CsCa(NO2)3 (space group R3) was studied in r2SCAN meta-GGA, where its Bader partial charge averaged over Cs sites equals 0.93 e, its Bader partial charge averaged over Ca sites equals 1.64 e, its Bader partial charge averaged over N sites equals 0.45 e and its Bader partial charge averaged over O sites equals -0.65 e.
cubic In7GeIrO8 (space group F-43m) was studied in r2SCAN meta-GGA, where its Bader partial charge averaged over In sites equals 1.35 e, its Bader partial charge averaged over Ge sites equals 2.42 e, its Bader partial charge averaged over Ir sites equals -1.41 e and its Bader partial charge averaged over O sites equals -1.31 e.
La4YN5 (space group I4) was studied in r2SCAN meta-GGA, where its Bader partial charge averaged over La sites equals 1.80 e, its Bader partial charge averaged over Y sites equals 1.96 e and its Bader partial charge averaged over N sites equals -1.83 e.
ErAu4 (space group I4/m) was studied in r2SCAN meta-GGA, where its Bader partial charge averaged over Er sites equals 1.77 e and its Bader partial charge averaged over Au sites equals -0.44 e.
Within r2SCAN meta-GGA, Rb2AgInF6 (space group Fm-3m) is found to have a Bader partial charge averaged over Rb sites of 0.92 e, a Bader partial charge averaged over Ag sites of 0.81 e, a Bader partial charge averaged over In sites of 2.16 e and a Bader partial charge averaged over F sites of -0.80 e.
Within r2SCAN meta-GGA, Y2Ni2Sn (space group P4/mbm) is found to have a Bader partial charge averaged over Y sites of 1.58 e, a Bader partial charge averaged over Ni sites of -1.11 e and a Bader partial charge averaged over Sn sites of -0.93 e.
Ca2Ag3Ga4Al (space group P-4m2) was studied in r2SCAN meta-GGA, where its Bader partial charge averaged over Ca sites equals 1.42 e, its Bader partial charge averaged over Ag sites equals -0.77 e, its Bader partial charge averaged over Ga sites equals -0.38 e and its Bader partial charge averaged over Al sites equals 1.02 e.
orthorhombic NiPd5Cu2 (space group Pbam) was studied in r2SCAN meta-GGA, where its Bader partial charge averaged over Ni sites equals 0.37 e, its Bader partial charge averaged over Pd sites equals -0.19 e and its Bader partial charge averaged over Cu sites equals 0.28 e.